| compound | symmetry | functional | remark | result |
|---|---|---|---|---|
| CaAu2Al | R-3m | MACE-MPA-0 (machine-learned potential) | - | G_VRH 27.14 GPa; Young's modulus (Voigt–Reuss–Hill average) 70.40 GPa; elastic stiffness coefficient c11 122.4 GPa; elastic stiffness coefficient c12 52.15 GPa; elastic stiffness coefficient c13 38.61 GPa; elastic stiffness coefficient c33 59.07 GPa |
| Cs3PtO4 | I4/mmm, No. 139 | MACE-MPA-0 (machine-learned potential) | - | G_VRH 11.90 GPa; Young's modulus (Voigt–Reuss–Hill average) 31.87 GPa; elastic stiffness coefficient c11 65.21 GPa; elastic stiffness coefficient c12 34.25 GPa; elastic stiffness coefficient c13 17.45 GPa; elastic stiffness coefficient c33 42.37 GPa |
| Ag3Al5 | P3m1, No. 156 | SevenNet-0 (machine-learned potential) | - | G_VRH 18.08 GPa; Young's modulus (Voigt–Reuss–Hill average) 50.69 GPa; elastic stiffness coefficient c11 96.71 GPa; elastic stiffness coefficient c12 71.30 GPa; elastic stiffness coefficient c13 79.46 GPa; elastic stiffness coefficient c33 146.0 GPa |
| SrH2PbO2Br2 | Cm, No. 8 | MACE-MPA-0 (machine-learned potential) | - | G_VRH 9.82 GPa; Young's modulus (Voigt–Reuss–Hill average) 25.92 GPa; Hill-averaged Poisson ratio 0.319; longitudinal sound velocity v_l (polycrystalline) 2.727 km s⁻¹; polycrystalline shear wave velocity 1.406 km s⁻¹; Debye temperature from elastic wave velocities 171.5 K |
| Ti2Co3Ir | Pmn21 | MACE-MPA-0 (machine-learned potential) | doubtful: it relaxed to a cell whose proportions differ from the given one's by over 8% | G_VRH 57.75 GPa; Young's modulus (Voigt–Reuss–Hill average) 158.4 GPa; highest Γ-point phonon frequency of the simulation cell 261.6 cm^-1; formation energy referenced to the Pnma phases of TiIr2 and TiCo2 -37.53 meV per atom; Hill-averaged Poisson ratio 0.371; longitudinal sound velocity v_l (polycrystalline) 5.278 km s⁻¹ |
| Ga6N3P2As | C222, No. 21 | MACE-MPA-0 (machine-learned potential) | - | G_VRH 35.88 GPa; Young's modulus (Voigt–Reuss–Hill average) 91.92 GPa; Hill-averaged Poisson ratio 0.281; estimated Vickers hardness (empirical correlation) 5.418 GPa |
| CuZn8 | I4/mmm, No. 139 | PET-MAD-S 1.6 (machine-learned potential) | - | G_VRH 12.60 GPa; Young's modulus (Voigt–Reuss–Hill average) 35.97 GPa; elastic stiffness coefficient c11 96.64 GPa; elastic stiffness coefficient c12 81.33 GPa; elastic stiffness coefficient c13 71.03 GPa; elastic stiffness coefficient c33 107.6 GPa |
| Te2As2S | P-1, No. 2 | rVV10 | - | G_VRH 11.22 GPa; Young's modulus (Voigt–Reuss–Hill average) 28.85 GPa; Hill-averaged Poisson ratio 0.285 |
| In2Al2Se3Te | Pm, No. 6 | MACE-MPA-0+D3(BJ) (machine-learned potential) | - | G_VRH 13.09 GPa; Young's modulus (Voigt–Reuss–Hill average) 32.25 GPa; highest Γ-point phonon frequency of the simulation cell 317.7 cm^-1; Hill-averaged Poisson ratio 0.232 |
| Al2GaB3N6 | P31m | PET-MAD-S 1.6 (machine-learned potential) | - | G_VRH 141.4 GPa; Young's modulus (Voigt–Reuss–Hill average) 360.2 GPa; highest Γ-point phonon frequency of the simulation cell 1050 cm^-1; formation energy referenced to the P3m1 phases of AlBN2 and GaBN2 -2.789 meV per atom; Hill-averaged Poisson ratio 0.274; estimated Vickers hardness (empirical correlation) 21.34 GPa |
| BaSrPdAg3Ga4 | I212121, No. 24 | PET-MAD-S 1.6 (machine-learned potential) | - | G_VRH 20.79 GPa; Young's modulus (Voigt–Reuss–Hill average) 55.92 GPa; highest Γ-point phonon frequency of the simulation cell 191.8 cm^-1; formation energy referenced to the P-4m2 phases of Ba2PdAg3Ga4 and Sr2PdAg3Ga4 1.64 meV per atom; Hill-averaged Poisson ratio 0.345; longitudinal sound velocity v_l (polycrystalline) 3.542 km s⁻¹ |
| CsYSnCl6 | P312, No. 149 | DFT (PBEsol) | - | G_VRH 3.35 GPa; Young's modulus (Voigt–Reuss–Hill average) 9.23 GPa; elastic stiffness coefficient c11 23.47 GPa; elastic stiffness coefficient c12 18.40 GPa; elastic stiffness coefficient c13 8.95 GPa |
| Pb4Hf3TiO12 | Pm, No. 6 | SevenNet-l3i5 (machine-learned potential) | - | G_VRH 53.40 GPa; Young's modulus (Voigt–Reuss–Hill average) 139.6 GPa; Hill-averaged Poisson ratio 0.307 |
| SrCaNF | R3m | DFT (PBEsol) | - | G_VRH 36.56 GPa; Young's modulus (Voigt–Reuss–Hill average) 92.36 GPa; elastic stiffness coefficient c11 136.2 GPa; elastic stiffness coefficient c12 40.99 GPa; elastic stiffness coefficient c13 34.20 GPa |
| AlIn4P2Sb3 | Cm, No. 8 | PET-OMat-S (machine-learned potential) | - | G_VRH 24.25 GPa; Young's modulus (Voigt–Reuss–Hill average) 61.92 GPa; highest Γ-point phonon frequency of the simulation cell 324.1 cm^-1; formation energy referenced to the Imm2 phases of In5P2Sb3 and Al5P2Sb3 12.38 meV per atom; Hill-averaged Poisson ratio 0.277; estimated Vickers hardness (empirical correlation) 3.662 GPa |
| Y3ScSb3Te | Amm2 | PET-OMat-S (machine-learned potential) | - | G_VRH 32.94 GPa; Young's modulus (Voigt–Reuss–Hill average) 83.43 GPa; highest Γ-point phonon frequency of the simulation cell 187.1 cm^-1; formation energy referenced to the Cmmm phases of Sc4Sb3Te and Y4Sb3Te 11.51 meV per atom; Hill-averaged Poisson ratio 0.266; longitudinal sound velocity v_l (polycrystalline) 4.220 km s⁻¹ |
| InGaAl8As8Sb2 | C2 | PET-OMAD-S (machine-learned potential) | - | G_VRH 31.96 GPa; Young's modulus (Voigt–Reuss–Hill average) 81.72 GPa; highest Γ-point phonon frequency of the simulation cell 367.6 cm^-1; formation energy referenced to the Imm2 phases of GaAl4As4Sb and InAl4As4Sb 0.954 meV per atom; Hill-averaged Poisson ratio 0.279; estimated Vickers hardness (empirical correlation) 4.826 GPa |
| Ra2Bi3SbO12 | C2, No. 5 | PET-MAD-S 1.6 (machine-learned potential) | - | G_VRH 39.65 GPa; Young's modulus (Voigt–Reuss–Hill average) 100.7 GPa; highest Γ-point phonon frequency of the simulation cell 620.5 cm^-1; formation energy referenced to the P-31m phases of RaBi2O6 and RaSb2O6 -4.988 meV per atom; Hill-averaged Poisson ratio 0.270; longitudinal sound velocity v_l (polycrystalline) 4.129 km s⁻¹ |
| Ga6P5As | C2, No. 5 | GFN1-xTB (tight binding) | - | G_VRH 37.28 GPa; Young's modulus (Voigt–Reuss–Hill average) 94.38 GPa; Hill-averaged Poisson ratio 0.266; estimated Vickers hardness (empirical correlation) 5.629 GPa; longitudinal sound velocity v_l (polycrystalline) 5.442 km s⁻¹; polycrystalline shear wave velocity 3.073 km s⁻¹ |
| Al2MoW4 | R-3m, No. 166 | EAM (force field) | - | G_VRH 86.64 GPa; Young's modulus (Voigt–Reuss–Hill average) 227.7 GPa; elastic stiffness coefficient c11 329.5 GPa; elastic stiffness coefficient c12 145.3 GPa; elastic stiffness coefficient c13 137.0 GPa; elastic stiffness coefficient c33 336.7 GPa |
| ZrMo3C2N2 | C2/m, No. 12 | PET-OMat-S (machine-learned potential) | - | G_VRH 154.2 GPa; Young's modulus (Voigt–Reuss–Hill average) 390.8 GPa; Hill-averaged Poisson ratio 0.268; longitudinal sound velocity v_l (polycrystalline) 7.721 km s⁻¹; polycrystalline shear wave velocity 4.350 km s⁻¹; Debye temperature from elastic wave velocities 648.1 K |
| Hf3Zr3AuSb2 | P-62m | PET-OMat-S (machine-learned potential) | - | G_VRH 44.87 GPa; Young's modulus (Voigt–Reuss–Hill average) 119.1 GPa; elastic stiffness coefficient c11 192.6 GPa; elastic stiffness coefficient c12 77.95 GPa; elastic stiffness coefficient c13 102.2 GPa; elastic stiffness coefficient c33 115.0 GPa |
| Zn3BiI3 | Pm, No. 6 | SevenNet-0 (machine-learned potential) | - | G_VRH 6.36 GPa; Young's modulus (Voigt–Reuss–Hill average) 16.78 GPa; highest Γ-point phonon frequency of the simulation cell 179.8 cm^-1; Hill-averaged Poisson ratio 0.320; longitudinal sound velocity v_l (polycrystalline) 2.187 km s⁻¹; polycrystalline shear wave velocity 1.126 km s⁻¹ |
| Ir3RhAl12 | Imm2, No. 44 | PET-MAD-S 1.6 (machine-learned potential) | - | G_VRH 62.21 GPa; Young's modulus (Voigt–Reuss–Hill average) 162.2 GPa; highest Γ-point phonon frequency of the simulation cell 439.6 cm^-1; formation energy referenced to the P63/mmc phases of IrAl3 and RhAl3 0.103 meV per atom; Hill-averaged Poisson ratio 0.303; longitudinal sound velocity v_l (polycrystalline) 5.689 km s⁻¹ |